DFT results

When Zr2Pd2InSb in I-42d is calculated with DFT-HSE06, the theoretical band gap is 0.65 eV.

When MoH2Br6 in P-1 is calculated with r²SCAN+U+rVV10, the theoretical band gap is 0.18 eV.

We ran DFT-r2SCAN on MnCoGe in P3m1 and found that its theoretical band gap is 0.00 eV.

When Ca3Pd4Sb4 in Immm is calculated with DFT-r2SCAN, the theoretical band gap is 0.00 eV.

We ran DFT-HSE06 on HgBeSe2 in I-42d and found that its theoretical band gap is 1.86 eV.

When Ta9O21(PO4) in I-4 is calculated with DFT-HSE06, the theoretical band gap is 4.35 eV.

When C26H26BrN3O3 in P1 is calculated with r²SCAN+rVV10, the theoretical band gap is 2.40 eV.

When AgSeS2O8 in C2/m is calculated with DFT-HSE06, the theoretical band gap is 1.68 eV.

We ran DFT-r2SCAN on YMgIn2 in P4/mmm and found that its theoretical band gap is 0.00 eV.

When CdSn2F6·6H2O in P-1 is calculated with DFT-HSE06, the theoretical band gap is 5.31 eV.

We ran DFT-HSE06 on Nb3Sb(PO4)6 in Pc and found that its theoretical band gap is 2.91 eV.

When tychite (Na6Mg2(CO3)4(SO4)) is calculated with DFT-HSE06, the theoretical band gap is 6.58 eV.